Simulation summary

compound	space group	case	theory	remark	result
CH3N* dissociation to CH3* + N* at the (10-15) surface of ruthenium	-	-	optB88-vdW//rev-vdW-DF2	not checked against measurements	reaction energy (each species adsorbed separately) -0.45 eV
pair of bare Ir(111) and, as its reference, amorphous SiO2 with 4.1 OH/nm²	-	initial uptake of HfCl4 with no inhibitor, P_prec = 10 Pa	transition-state theory on rev-vdW-DF2//r2SCAN+rVV10 (no better than guessing on published processes)	this method missed its lab check on sticking probabilities; first steps on ideal surfaces, not a film's selectivity; one patch of a glass that a learned potential made; the limits are for a further step that takes 1 s or no time; the slab has a lower form; this approach missed its lab check on selectivity; uptake on Ir(111) may be too high	lower limit of log10 of the uptake rate on Ir(111) over that on SiO2 (250 °C) -3.8; lower limit of log10 of the uptake rate on Ir(111) over that on SiO2 (350 °C) -5.2; upper limit of log10 of the uptake rate on Ir(111) over that on SiO2 (250 °C) 0.4; upper limit of log10 of the uptake rate on Ir(111) over that on SiO2 (350 °C) 1.0
O interstitial in an amorphous ZrO2 stack between TiN(001) electrodes with 5.2 nm⁻² excess O	-	at a depth of 2.3 Å into the electrode from interface 1, 8.6×10¹³ cm⁻²	LAK	one site in one model; the defect moves or rebonds away from this site; includes a wider rearrangement of the stack; not checked against measurements	formation energy at the electrode's Fermi level (against O2 molecules) 0.04 eV
a-Si3N4 with 4.3 NH2/nm² and 4.3 NH/nm²	-	Cl atom (no bond to the surface; accepting 3 H bonds from N) of reacted HCl (split into Cl (with no bond to the surface) and H (on N)), θ = 0.86 nm⁻²	PBEsol ΔSCF on r2SCAN+rVV10 geometries	its lab check passed, but had no case like this; one small patch, and a learned potential made the glass; the surface is metastable, as it has a lower form; other products may be lower	core-level Cl 2p3/2 binding energy (from the vacuum level of the adsorbate-free surface, calibrated to one measured line) 201.01 eV
α-cristobalite SiO2(101) with 4.9 single silanols per nm²	-	etch step (*O)3Ti(OH) + HCl(g) → (*O)3TiCl + H2O(g) (HCl replacing OH; Ti in place of the reacting Si atom), 1.63 nm² cell	RPBE//r2SCAN+rVV10	r2SCAN+rVV10 missed its lab check on barriers; a higher saddle may lie on the way; the saddle covers only a later part of the step; the saddle covers only part of the step	reverse barrier (from the adsorbed products) 0.36 eV
CuAl2	I4/mcm	Pt in solid solution, chemical potentials bounded by the elemental phases or spontaneous vacancy formation, competing compounds not considered	optB86b-vdW on r2SCAN geometries	the same calculation in r2SCAN missed its lab check; this route is in doubt	equilibrium activation energy of diffusion by Al vacancies, from its most stable site (Cu-rich) 2.40 eV; equilibrium activation energy of diffusion by Al vacancies, from its most stable site (Al-rich) 3.35 eV
amorphous mixed oxide of indium, gallium and zinc in the atomic proportions 2:2:1	-	O atom (bonded to 1 In, 1 Ga and 1 Zn; 2.50 Å from the defect) at interstitial H (charge +1; as a hydroxyl; nearest metals Ga at 2.4 Å, Zn at 2.5 Å, Ga at 2.5 Å, Ga at 2.8 Å and In at 2.9 Å)	HSE06 on r2SCAN geometries	such values missed their lab check; a learned potential made the glass; includes a lasting rearrangement of the glass	quadrupole coupling C_Q of ¹⁷O 4.72 MHz
gaseous RuH2	-	name: ruthenium dihydride	ωB97M-V without VV10//ωB97X-D3(BJ)	not checked against measurements	mean static electronic polarizability 6.13 Å³